We ran r²SCAN on Rh₂ReTi₃ [#123] and found that its real part of the dielectric constant at a wavelength of 633 nm is 9.8 and its imaginary dielectric function ε2(633 nm) is 29.
We ran r2SCAN+rVV10 on La₂CaTe₃ [#71] and found that its real part of the dielectric constant at a wavelength of 633 nm is 1.6 and its imaginary dielectric function ε2(633 nm) is 3.3.